ordered GeS1.75Se0.25 [P3m1], substitutional P impurity at the S site (P_S) (site 2 of 7), 3.57% P-doped; HSE (remark: doubtful); net spin moment of the cell: 0.500 μB; largest spin moment on one atom: 0.207 μB
NbW(010) surface [Cmme], 4.6 Å thick film; SevenNet-l3i5 (machine-learned potential); surface energy: 2.86 J/m²
ordered Ga0.2Al0.8Sb(010) surface [Imm2], 10.9 Å thick film; DFT-LDA; calculated smallest direct gap: 1.060 eV [observed: Ga0.2Al0.8Sb (alloy, F-43m): band gap 1.49 eV (300 K, cast ingot, p-type 8.6e17 to 2.8e18 cm-3, optical)]
Co4MnNi3 [P-4m2], neutral Mn vacancy (V_Mn), pure-element reservoirs, 32-atom supercell; PET-OMat-S (machine-learned potential); formation energy: 1.97 eV
HfSSe [C2/m], nanosheet, 2 ML; GGA-PBE; electron affinity: 5.24 eV
Ga2InN3(010) surface [Imm2], 15.0 Å thick film; rev-vdW-DF2 (remark: doubtful: it includes the strain energy of another functional's geometry); surface energy: 1.85 J/m²
Ga2N3Sc [P3m1]; HSEsol; calculated widest gap near the Fermi level: 3.534 eV; calculated gap between filled and empty levels: 3.534 eV
Ba2LaNbO6(010) surface [C2/m], 12.1 Å thick film; WC; calculated band gap: 3.01 eV
ordered Ga0.75Al0.25As(010) surface [Cm], 4.1 Å thick film; PET-OMat-S (machine-learned potential); surface energy: 0.45 J/m²
Ge2LaScSi2 [P2]; r²SCAN (remark: doubtful: it includes the strain energy of another functional's geometry); formation energy: -0.46 eV per atom
In6SSe2Te3 [Cm]; PBE+D3(BJ); density: 6.175 g/cm³; mean distance to the nearest neighbour: 2.732 Å; lattice constant a: 11.97 Å; lattice constant b: 4.262 Å; lattice constant c: 14.15 Å; β of the conventional cell: 109.9 °
MoS2Se6W3 [P3m1], substitutional As impurity at the Se site (As_Se) (site 3 of 6), 4.17% As-doped; PBE+D3(BJ); lattice constant a: 3.250 Å; lattice constant c: 25.09 Å; mean distance from the doped site to its 3 nearest neighbours: 2.536 Å; change in volume per atom: -0.344 %
ordered Mg0.375Zn0.625O [P3m1], substitutional Al impurity at the Mg site (Al_Mg) (site 1 of 3), 1 out of 9; GGA-PBEsol; lattice constant a: 3.261 Å; lattice constant c: 20.60 Å; mean distance from the doped site to its 4 nearest neighbours: 1.803 Å; change in volume per atom: 0.035 %
HgMg6Sn [P4/mmm], neutral Hg vacancy (V_Hg), pure-element reservoirs, 32-atom supercell; BLYP (remark: doubtful: it includes the strain energy of another functional's geometry); formation energy: 1.81 eV
lithium aluminum disulfide [R3m], substitutional Pb impurity at the Al site (Pb_Al), 1 out of 7; rSCAN; net spin moment of the cell: 1 μB; largest spin moment on one atom: 0.245 μB
Mo3S6Se2Ta [Pm], neutral Mo interstitial (Mo_i), calculated in a cell of 24 atoms; GFN1-xTB (tight binding) (remark: doubtful: the cells may differ in a second way, such as a distortion that only some of them made, so their differences needn't come from the stated change); density of states within about 0.4 eV of the Fermi level: 0.399 states/eV per atom
Pb3S2Se [P-3m1], (11-20) surface, 4.2 Å film; GGA-PBEsol; electron affinity: 3.18 eV
ordered Sb2Se1.5Te1.5 [Pm], nanosheet, 1 layer thick; PBE+D3(BJ); mean distance to the nearest neighbour: 2.873 Å; height between the outermost atoms: 7.367 Å; lattice constant a: 4.120 Å; lattice constant b: 7.135 Å
ordered Hf0.5Ti0.5N [P4/mmm], substitutional Mo impurity at the Hf site (Mo_Hf), 1 out of 8; GGA-PBEsol; density of states within about 0.4 eV of the Fermi level: 0.385 states/eV per atom
Al2C2Ca(110) surface [P2/m], 10.0 Å thick film; GGA-PBE; mean distance to the nearest neighbour: 2.034 Å; distance between the film's outermost nuclei: 8.381 Å; shortest distance between two atoms: 1.503 Å
2H-copper gallium oxide(10-10) surface [P6_3/mmc], 7.6 Å thick film; B3LYP+D4; calculated band gap: 2.48 eV [observed: bulk CuGaO2 (phase not stated): optical gap 3.6 eV (direct absorption edge, at F and L points)]
ordered In0.2Al0.8Sb(11-20) surface [R3m], 4.5 Å thick film; r²SCAN (remark: doubtful: it includes the strain energy of another functional's geometry); surface energy: 0.48 J/m²
ordered MoS0.5Se1.5 [P3m1], substitutional As impurity at the Se site (As_Se) (site 1 of 3), 1 out of 12; PBE+D3(BJ); calculated widest gap near the Fermi level: 0.498 eV; calculated gap between filled and empty levels: 0.000 eV
GaInSeTe [P3m1], substitutional N impurity at the Se site (N_Se) (next to 3 In), 1 out of 8; MACE-MPA-0+D3(BJ) (machine-learned potential); substitution energy: 2.37 eV